DFT results

1. InP(110) contacted by TaN: r2SCAN with HSE06 band edges (remark: this method failed a lab check: a barrier's change between two contacts on one III–V crystal; this method failed a lab check: a barrier's change between two nitrides or other such compounds on Si or Ge) E_c − E_F at the interface 0.29 eV, E_F − E_v at the interface 1.05 eV
2. orthorhombic Cu3Sn(100)/tetragonal ZrO2(100) interface: r2SCAN+rVV10 with HSE06 band edges (remark: this method failed a lab check: a barrier's change between two metals on one substrate) E_c − E_F at the interface 2.20 eV, E_F − E_v at the interface 3.49 eV
3. R-3m PdCoO2(01-12) on I-42d MgGeP2(101): r2SCAN+rVV10 with HSE06 band edges (remark: this method failed a lab check: a barrier's change between two metals on one substrate) E_c − E_F at the interface 1.37 eV, E_F − E_v at the interface 0.72 eV
4. c-BN(110) contacted by LaPd5: r2SCAN with HSE06 band edges (remark: this method failed its lab check) E_c − E_F at the interface 2.42 eV, E_F − E_v at the interface 3.36 eV
5. CoAl(110) on Ta3N5(110) (pseudobrookite structure): r2SCAN+rVV10 with HSE06 band edges E_c − E_F at the interface 0.23 eV
6. Ag(001)/Y2Si2O7(110) (thortveitite structure): r2SCAN+rVV10 with HSE06 band edges E_c − E_F at the interface 2.49 eV
7. Bi(0001) on YF3(010) (β-YF3 structure): r2SCAN+rVV10 with HSE06 band edges E_c − E_F at the interface 3.58 eV
8. Gd5Si3 on Si(111), with segregated Sc: r2SCAN with HSE06 band edges (remark: this method failed its lab check; 4f levels left out) E_c − E_F at the interface 0.27 eV, E_F − E_v at the interface 0.84 eV
9. InP(110) contacted by ScGa2: r2SCAN with HSE06 band edges (remark: this method failed its lab check) E_c − E_F at the interface 0.13 eV, E_F − E_v at the interface 1.21 eV
10. NiGe(212)/Ge(001) interface: r2SCAN meta-GGA (remark: an idealized interface; this method failed its lab check) electron Schottky barrier height 0.35 eV, p-type Schottky barrier height 0.01 eV
11. cubic AuZn(110)/skutterudite IrAs3(110) interface: r2SCAN+rVV10 with HSE06 band edges (remark: this method failed a lab check: a barrier's change between two metals on one substrate) E_c − E_F at the interface 1.06 eV, E_F − E_v at the interface -0.33 eV
12. CdS(000-1) contacted by Ir: r2SCAN with HSE06 band edges (remark: this method failed a lab check: a barrier's change between two contacts on one III–V crystal; this method failed a lab check: a barrier's change between two nitrides or other such compounds on Si or Ge) E_c − E_F at the interface 0.46 eV, E_F − E_v at the interface 1.70 eV
13. hexagonal WC(10-10)/trigonal Pr2O3(0001) interface: r2SCAN+rVV10 with HSE06 band edges (remark: this method failed a lab check: a barrier's change between two metals on one substrate; 4f levels left out) E_c − E_F at the interface 3.34 eV, E_F − E_v at the interface 1.85 eV
14. cubic TiC(100)/rhombohedral KYS2(10-11) interface: r2SCAN+rVV10 with HSE06 band edges (remark: this method failed a lab check: a barrier's change between two metals on one substrate) E_c − E_F at the interface 1.32 eV, E_F − E_v at the interface 1.93 eV
15. NiSi0.5Ge0.5(010)/Si0.5Ge0.5(001) contact with Pd_Ni at the interface, impurity sheet density 1.62×10¹⁴ cm⁻²: HSE06 hybrid DFT (remark: an idealized interface; the same calculation in r2SCAN failed its lab check) electron Schottky barrier height 0.72 eV, p-type Schottky barrier height 0.20 eV
16. TiN(001)/CaWO4(001) (scheelite structure): r2SCAN+rVV10 with HSE06 band edges E_c − E_F at the interface 0.64 eV
17. Cu(111) on GeO2(110) (rutile structure): r2SCAN+rVV10 with HSE06 band edges E_c − E_F at the interface 0.48 eV
18. cubic Laves phase ZrW2(111)/monoclinic Ta2O5(100) interface: r2SCAN+rVV10 with HSE06 band edges (remark: this method failed a lab check: a barrier's change between two metals on one substrate) E_c − E_F at the interface 0.17 eV, E_F − E_v at the interface 4.51 eV
19. Pd on diamond(111): r2SCAN with HSE06 band edges (remark: this method failed its lab check) E_c − E_F at the interface 4.08 eV, E_F − E_v at the interface 1.22 eV [experiment: Pd on C (diamond): Schottky barrier for holes -0.27 eV (hydrogen-terminated surface)]
20. tetragonal Ta2Ni(110)/rhombohedral GeTe(11-20) interface: r2SCAN+rVV10 with HSE06 band edges (remark: this method failed a lab check: a barrier's change between two metals on one substrate) E_c − E_F at the interface 0.82 eV
21. cubic Nb3Sn(110)/loellingite FeAs2(010) interface: r2SCAN+rVV10 with HSE06 band edges (remark: this method failed a lab check: a barrier's change between two metals on one substrate) E_c − E_F at the interface 0.40 eV, E_F − E_v at the interface 0.93 eV
22. TiN(001)/In0.5Ga0.5As(001) interface with Ge substituted for Ga or In, impurity sheet density 1.44×10¹⁴ cm⁻²: r2SCAN meta-GGA (remark: the Fermi level reaches a band edge; an idealized interface; this method failed its lab check on Si and Ge) electron Schottky barrier height -0.42 eV, p-type Schottky barrier height 0.71 eV
23. Ru(0001) on Ti-ended PbTiO3(100) (tetragonal perovskite structure): r2SCAN+rVV10 with HSE06 band edges E_c − E_F at the interface 0.84 eV
24. amorphous Y2O3–GaP interface: r2SCAN with hybrid band edges (remark: a learned potential made the glass; this method failed its lab check) conduction-band offset (insulator minus the semiconductor) 0.975 eV, valence-band offset (semiconductor minus the insulator) 2.251 eV
25. tetragonal HfH2(112)/cubic In2O3(100) interface: r2SCAN+rVV10 with HSE06 band edges (remark: this method failed a lab check: a barrier's change between two metals on one substrate) E_c − E_F at the interface -0.73 eV, E_F − E_v at the interface 3.33 eV
26. ZrS2 monolayer contacted by NiSi2(111): r2SCAN+rVV10 with HSE06 band edges (remark: this method failed a lab check: a barrier's change between two contacts, against spectra) E_c − E_F at the interface 0.433 eV, E_F − E_v at the interface 1.553 eV
27. Si(001) contacted by TiSi2, with S segregated at the interface: r2SCAN with HSE06 band edges (remark: this method failed its lab check) E_c − E_F at the interface 0.40 eV, E_F − E_v at the interface 0.72 eV
28. tetragonal BaNb4O6(001)/tetragonal AlGaAs2(100) [zincblende (110)] interface: r2SCAN+rVV10 with HSE06 band edges (remark: this method failed a lab check: a barrier's change between two metals on one substrate) E_c − E_F at the interface 1.14 eV, E_F − E_v at the interface 0.61 eV
29. delafossite PtCoO2(0001)/mullite-type Bi2Al4O9(010) interface: r2SCAN+rVV10 with HSE06 band edges (remark: this method failed a lab check: a barrier's change between two metals on one substrate) E_c − E_F at the interface 1.53 eV, E_F − E_v at the interface 2.33 eV
30. SiGe(001) contacted by VNi2Ga: r2SCAN with HSE06 band edges (remark: this method failed its lab check) E_c − E_F at the interface 0.61 eV, E_F − E_v at the interface 0.42 eV
31. 3C-SiC(001) contacted by AuZn: r2SCAN with HSE06 band edges (remark: this method failed its lab check) E_c − E_F at the interface 0.15 eV, E_F − E_v at the interface 2.07 eV
32. InAlP2(001) contacted by Er5Ga3: r2SCAN with HSE06 band edges (remark: this method failed its lab check; 4f levels left out) E_c − E_F at the interface 0.67 eV, E_F − E_v at the interface 1.56 eV